| compound | space group | case | functional | shortest hydrogen-silicon distance [Å] | d(H–V_Ni) with the vacancy at the nearest ideal Ni site [Å] |
|---|---|---|---|---|---|
| nickel disilicide | No. 225 | H at a vacancy trap on the Ni sublattice, H in 2-fold Si coordination | r2SCAN meta-GGA | 1.62 | 1.05 |